## Zr2Pd2GaSb in I-42d, #122
DFT (r2SCAN) results
n-type DOS effective mass: 1.1 m₀
electron effective density of states (Nc) at 300 K: 2.9e+19 cm^-3
spacing of the two lowest CBs: 0.00 eV
hole effective mass mp*: 1.0 m₀
mh* (DOS): 3.6 m₀
NV (300 K): 1.7e+20 cm^-3

## La5Ti4O15 in P2_1/c, #14
r²SCAN+U results
n-type DOS effective mass: 5.7 m₀
electron effective density of states (Nc) at 300 K: 3.4e+20 cm^-3
energy difference from the first conduction band to the next with the same spin: 0.00 eV
spin splitting between the conduction band edges: 0.12 eV
hole effective mass mp*: 1.8 m₀
mh* (DOS): 1.7 m₀